[r2SCAN+rVV10] BaO(100) deposited on BaCl2(001): work of separation per unit area = 0.557 J/m², closest atomic contact across the interface = 2.61 Å, interfacial dipole = -1.09 eV
[r2SCAN+rVV10] tetragonal YSi2(103) deposited on Bi2Te2Se(0001) (remark: this method failed a lab check: work of separation): work of separation per unit area = 0.437 J/m²
[r2SCAN+rVV10] Cu(111)–HfO2(101) (tetragonal zirconia type) interface (remark: this method failed a lab check: a work of adhesion's change between two substrates): interface separation energy = 0.900 J/m², interfacial work of adhesion (bounded above by 2γ of the metal) = 0.903 J/m², angle of contact = 121 degrees
[r2SCAN+rVV10] SnTe(100) deposited on Bi2OS2(001): work of separation per unit area = 0.398 J/m², closest atomic contact across the interface = 3.13 Å, interfacial dipole = 0.0350 eV